First-principles data

1. orthorhombic B6As [Cmce]: r²SCAN+rVV10 net spin moment 0.00 μB per atom
2. hexagonal Ni3Cu3Te (nickel copper telluride) [P6_3/mmc]: r²SCAN (remark: the magnetic order is undecided) net spin moment 0.10 μB per atom
3. orthorhombic TiB2C2 [Pnnm]: r²SCAN net spin moment 0.00 μB per atom
4. monoclinic BaNi2SiO6 [P2_1/m]: r²SCAN+U (remark: the magnetic order is undecided) net spin moment 0.10 μB per atom
5. monoclinic InAlO3 (indium aluminum oxide) [C2/m]: r²SCAN net spin moment 0.00 μB per atom
6. monoclinic CaCO3 [C2/c]: r²SCAN net spin moment 0.00 μB per atom
7. monoclinic SrCa2Fe6As6 (strontium calcium iron arsenide) [C2/m]: r²SCAN net spin moment 0.00 μB per atom
8. orthorhombic La2GeTe4 [Cmcm]: r²SCAN+rVV10 net spin moment 0.00 μB per atom
9. trigonal Zr2CO2 [P-3m1]: r²SCAN+rVV10 net spin moment 0.00 μB per atom
10. monoclinic HfInBiSe (hafnium indium bismuth selenide) [Cm]: r²SCAN+rVV10 net spin moment 0.00 μB per atom
11. monoclinic CaSiAs2S6 [C2]: r²SCAN net spin moment 0.00 μB per atom
12. rhombohedral intermetallic DyYb [R-3m]: r²SCAN (remark: 4f moments left out) net spin moment 0.00 μB per atom
13. tetragonal Lu2FeCoC2 (lutetium iron cobalt carbide) [P4_2/mcm]: GGA-PBEsol net spin moment 0.00 μB per atom
14. orthorhombic VWSi2 (vanadium tungsten silicide) [Cmme]: r²SCAN net spin moment 0.00 μB per atom
15. trigonal Mn2HfSe4 (manganese hafnium selenide) [P-3m1]: r²SCAN+rVV10 net spin moment 0.00 μB per atom
16. perovskite LaInO3: HSE net spin moment 0.00 μB per atom